{"compound": "1L-PtS2/1L-Mo0.75W0.25Te2", "method": "r²SCAN+rVV10 with HSE06 band edges", "remark": "this method failed a lab check: barrier for holes", "hole barrier from the lower sheet into the upper [eV]": 1.79}
{"compound": "wurtzite AlN", "space_group": "P63mc", "method": "HSE", "least vertical distance from the electrons' band to the next, near its edge, in HSE06, up to 5 eV [eV]": 2.51}
{"compound": "Fm-3m Ar(110)/I-42d CuInSe2(101) interface", "method": "r²SCAN+rVV10 with HSE06 band edges", "valence offset (film less substrate) [eV]": -5.51, "conduction offset (film less substrate) [eV]": 4.16}
{"compound": "interface of β-Al0.75In0.25GaO3 with β-AlIn0.5Ga0.5O3 (substrate: β-Al0.75In0.25GaO3(010))", "method": "a dielectric-dependent hybrid + spin-orbit coupling", "electron barrier from the first layer into the second [eV]": -0.476, "calculated first layer's gap [eV]": 5.55, "calculated second layer's gap [eV]": 5.16}